DFT-PBE gives zinc-blende SiGe (biaxially strained by -0.8% in the (001) plane) an E_strained − E_unstrained of 1.300 meV per atom and an average in-plane stress (tensile positive) of -1.180 GPa.
GFN1-xTB (tight binding) predicts that RuO2 (space group P42/mnm) (+3% biaxial strain in the (001) plane) has an E_strained − E_unstrained of 17.36 meV per atom and an average in-plane stress (tensile positive) of 7.326 GPa.
PET-OMAD-S (machine-learned potential) predicts that zinc-blende SiC ([001], [110] shear strain component = +5.4%) has an E_strained − E_unstrained of 21.01 meV per atom and a shear stress σ_s of 12.12 GPa.
PET-OMAD-S (machine-learned potential) gives alpha-Sn (space group No. 227) (biaxially strained by +1% in the (001) plane) an E_strained − E_unstrained of 1.189 meV per atom and an average in-plane stress (tensile positive) of 0.545 GPa.